HF adsorbed on Rh(111) was studied in detailed balance with unit sticking on rev-vdW-DF2 (remark: this method missed its lab check on binding energies), where its log10 of the desorption rate constant in s⁻¹ (200 °C) equals 11.6, its log10 of the desorption rate constant in s⁻¹ (300 °C) equals 11.9 and its log10 of the desorption rate constant in s⁻¹ (400 °C) equals 12.0.
C2H2 adsorbed on Ru(10-11) was studied in detailed balance with unit sticking on r2SCAN+rVV10//rev-vdW-DF2 (remark: the same calculation in rev-vdW-DF2 missed its lab check on binding energies), where its log10 of the desorption rate constant in s⁻¹ (200 °C) equals -22.4, its log10 of the desorption rate constant in s⁻¹ (300 °C) equals -15.6 and its log10 of the desorption rate constant in s⁻¹ (400 °C) equals -10.8.
SiH3I on the Ru/Si-terminated CsCl-type RuSi(110) surface was studied in detailed balance with unit sticking on rev-vdW-DF2 (remark: this method missed its lab check on binding energies; a pose with a barely broken bond is lower; some starts fell apart, so it may be short-lived), where its log10 of the desorption rate constant in s⁻¹ (200 °C) equals -1.8, its log10 of the desorption rate constant in s⁻¹ (300 °C) equals 1.4 and its log10 of the desorption rate constant in s⁻¹ (400 °C) equals 3.6.
Within detailed balance with unit sticking on RPBE//rev-vdW-DF2, HN(CH3)2 adspecies on the Si termination of TaSi2(10-12) (remark: the same calculation in rev-vdW-DF2 missed its lab check on binding energies) is found to have a log10 of the desorption rate constant in s⁻¹ (200 °C) of 12.6, a log10 of the desorption rate constant in s⁻¹ (300 °C) of 13.2 and a log10 of the desorption rate constant in s⁻¹ (400 °C) of 13.7.
BH2Cl/Co(0001) was studied in detailed balance with unit sticking on r2SCAN+rVV10//rev-vdW-DF2 (remark: the same calculation in rev-vdW-DF2 missed its lab check on binding energies), where its log10 of the desorption rate constant in s⁻¹ (200 °C) equals -6.0, its log10 of the desorption rate constant in s⁻¹ (300 °C) equals -2.0 and its log10 of the desorption rate constant in s⁻¹ (400 °C) equals 0.8.
Ni(CH2CHCH2)2 adsorbed on Al/Ni-terminated NiAl(110) was studied in detailed balance with unit sticking on r2SCAN+rVV10//rev-vdW-DF2 (remark: the same calculation in rev-vdW-DF2 missed its lab check on binding energies), where its log10 of the desorption rate constant in s⁻¹ (200 °C) equals 6.4, its log10 of the desorption rate constant in s⁻¹ (300 °C) equals 8.3 and its log10 of the desorption rate constant in s⁻¹ (400 °C) equals 9.7.
Within detailed balance with unit sticking on r2SCAN+rVV10//rev-vdW-DF2, WO2F adsorbed on W(110) (remark: the same calculation in rev-vdW-DF2 missed its lab check on binding energies) is found to have a log10 of the desorption rate constant in s⁻¹ (200 °C) of -41.1, a log10 of the desorption rate constant in s⁻¹ (300 °C) of -30.7 and a log10 of the desorption rate constant in s⁻¹ (400 °C) of -23.5.
Within detailed balance with unit sticking on rev-vdW-DF2, HI adspecies on the Si termination of CoSi2(111) (remark: this method missed its lab check on binding energies; some starts fell apart, so it may be short-lived) is found to have a log10 of the desorption rate constant in s⁻¹ (200 °C) of 11.9, a log10 of the desorption rate constant in s⁻¹ (300 °C) of 12.3 and a log10 of the desorption rate constant in s⁻¹ (400 °C) of 12.5.
Within detailed balance with unit sticking on optB88-vdW//rev-vdW-DF2, AlH2(CH3) adspecies on the Al termination of Al3Ti(110) (remark: the same calculation in rev-vdW-DF2 missed its lab check on binding energies) is found to have a log10 of the desorption rate constant in s⁻¹ (200 °C) of -1.9, a log10 of the desorption rate constant in s⁻¹ (300 °C) of 1.4 and a log10 of the desorption rate constant in s⁻¹ (400 °C) of 3.8.
CH3CCH adspecies on the Al termination of Al3Ta(110) was studied in detailed balance with unit sticking on RPBE//rev-vdW-DF2 (remark: the same calculation in rev-vdW-DF2 missed its lab check on binding energies), where its log10 of the desorption rate constant in s⁻¹ (200 °C) equals 7.9, its log10 of the desorption rate constant in s⁻¹ (300 °C) equals 9.5 and its log10 of the desorption rate constant in s⁻¹ (400 °C) equals 10.6.
SiClI3 adspecies on the Si termination of Mo3Si(110) was studied in detailed balance with unit sticking on r2SCAN+rVV10//rev-vdW-DF2 (remark: the same calculation in rev-vdW-DF2 missed its lab check on binding energies; some starts fell apart, so it may be short-lived), where its log10 of the desorption rate constant in s⁻¹ (200 °C) equals -6.8, its log10 of the desorption rate constant in s⁻¹ (300 °C) equals -2.7 and its log10 of the desorption rate constant in s⁻¹ (400 °C) equals 0.2.
AlH(CH3)Br adsorbed on Al3Sc(111) exposing both Al and Sc atoms was studied in detailed balance with unit sticking on r2SCAN+rVV10//rev-vdW-DF2 (remark: the same calculation in rev-vdW-DF2 missed its lab check on binding energies; some starts fell apart, so it may be short-lived), where its log10 of the desorption rate constant in s⁻¹ (200 °C) equals -3.0, its log10 of the desorption rate constant in s⁻¹ (300 °C) equals 0.5 and its log10 of the desorption rate constant in s⁻¹ (400 °C) equals 2.9.
HBr adsorbed on N-terminated ε-TaN(10-11) was studied in detailed balance with unit sticking on r2SCAN+rVV10//rev-vdW-DF2 (remark: the same calculation in rev-vdW-DF2 missed its lab check on binding energies), where its log10 of the desorption rate constant in s⁻¹ (200 °C) equals 5.3, its log10 of the desorption rate constant in s⁻¹ (300 °C) equals 6.9 and its log10 of the desorption rate constant in s⁻¹ (400 °C) equals 8.0.
SiCl3F adsorbed on Si-terminated NiSi2(111) was studied in detailed balance with unit sticking on optB88-vdW//rev-vdW-DF2 (remark: the same calculation in rev-vdW-DF2 missed its lab check on binding energies), where its log10 of the desorption rate constant in s⁻¹ (200 °C) equals 11.4, its log10 of the desorption rate constant in s⁻¹ (300 °C) equals 12.1 and its log10 of the desorption rate constant in s⁻¹ (400 °C) equals 12.6.
SiBr3CH3/Mo(110) was studied in detailed balance with unit sticking on r2SCAN+rVV10//rev-vdW-DF2 (remark: the same calculation in rev-vdW-DF2 missed its lab check on binding energies), where its log10 of the desorption rate constant in s⁻¹ (200 °C) equals 5.3, its log10 of the desorption rate constant in s⁻¹ (300 °C) equals 7.2 and its log10 of the desorption rate constant in s⁻¹ (400 °C) equals 8.5.
BH3/Ir(111) was studied in detailed balance with unit sticking on rev-vdW-DF2 (remark: this method missed its lab check on binding energies), where its log10 of the desorption rate constant in s⁻¹ (200 °C) equals -13.2, its log10 of the desorption rate constant in s⁻¹ (300 °C) equals -8.0 and its log10 of the desorption rate constant in s⁻¹ (400 °C) equals -4.4.
SiO adsorbed on Si-terminated NbSi2(10-12) was studied in detailed balance with unit sticking on optB88-vdW//rev-vdW-DF2 (remark: the same calculation in rev-vdW-DF2 missed its lab check on binding energies), where its log10 of the desorption rate constant in s⁻¹ (200 °C) equals -11.0, its log10 of the desorption rate constant in s⁻¹ (300 °C) equals -6.3 and its log10 of the desorption rate constant in s⁻¹ (400 °C) equals -2.9.
Within detailed balance with unit sticking on r2SCAN+rVV10//rev-vdW-DF2, Co(iPr-amd)2 adsorbed on Co/Si-terminated CoSi(100) (iPr-amd: N,N'-diisopropylacetamidinate) (remark: the same calculation in rev-vdW-DF2 missed its lab check on binding energies; the energy of spin polarization is rev-vdW-DF2's; close to its periodic image, so may depend on the cell's size; may be bound too weakly, as this method favours another spin; the slab's lower magnetic state isn't used) is found to have a log10 of the desorption rate constant in s⁻¹ (200 °C) of -18.9, a log10 of the desorption rate constant in s⁻¹ (300 °C) of -11.6 and a log10 of the desorption rate constant in s⁻¹ (400 °C) of -6.5.
CH2CO/Pt(111) was studied in detailed balance with unit sticking on r2SCAN+rVV10//rev-vdW-DF2 (remark: the same calculation in rev-vdW-DF2 missed its lab check on binding energies), where its log10 of the desorption rate constant in s⁻¹ (200 °C) equals -4.3, its log10 of the desorption rate constant in s⁻¹ (300 °C) equals -0.6 and its log10 of the desorption rate constant in s⁻¹ (400 °C) equals 2.0.
CH3NH2 adsorbed on Si-terminated hexagonal MoSi2(10-11) was studied in detailed balance with unit sticking on r2SCAN+rVV10//rev-vdW-DF2 (remark: the same calculation in rev-vdW-DF2 missed its lab check on binding energies), where its log10 of the desorption rate constant in s⁻¹ (200 °C) equals 2.7, its log10 of the desorption rate constant in s⁻¹ (300 °C) equals 5.2 and its log10 of the desorption rate constant in s⁻¹ (400 °C) equals 6.9.
CH4 adsorbate on Al-terminated γ-TiAl (110) was studied in detailed balance with unit sticking on r2SCAN+rVV10//rev-vdW-DF2 (remark: the same calculation in rev-vdW-DF2 missed its lab check on binding energies; the slab's lower magnetic state isn't used), where its log10 of the desorption rate constant in s⁻¹ (200 °C) equals 11.5, its log10 of the desorption rate constant in s⁻¹ (300 °C) equals 11.6 and its log10 of the desorption rate constant in s⁻¹ (400 °C) equals 11.5.
Within detailed balance with unit sticking on rev-vdW-DF2, NHNH/Ni(111) (remark: this method missed its lab check on binding energies) is found to have a log10 of the desorption rate constant in s⁻¹ (200 °C) of -2.6, a log10 of the desorption rate constant in s⁻¹ (300 °C) of 0.8 and a log10 of the desorption rate constant in s⁻¹ (400 °C) of 3.2.
Within detailed balance with unit sticking on r2SCAN+rVV10//rev-vdW-DF2, CH3C(CH3)O adsorbed on Ti5Si3(0001) exposing both Si and Ti atoms (remark: the same calculation in rev-vdW-DF2 missed its lab check on binding energies; run without spin, with rev-vdW-DF2's change with spin added; the program warned about an electronic state) is found to have a log10 of the desorption rate constant in s⁻¹ (200 °C) of -12.0, a log10 of the desorption rate constant in s⁻¹ (300 °C) of -6.7 and a log10 of the desorption rate constant in s⁻¹ (400 °C) of -3.1.
Within detailed balance with unit sticking on optB88-vdW//rev-vdW-DF2, SiClI3 adsorbed on Si-terminated IrSi(011) (axes b < a < c) (remark: the same calculation in rev-vdW-DF2 missed its lab check on binding energies; some starts fell apart, so it may be short-lived) is found to have a log10 of the desorption rate constant in s⁻¹ (200 °C) of 7.4, a log10 of the desorption rate constant in s⁻¹ (300 °C) of 9.0 and a log10 of the desorption rate constant in s⁻¹ (400 °C) of 10.1.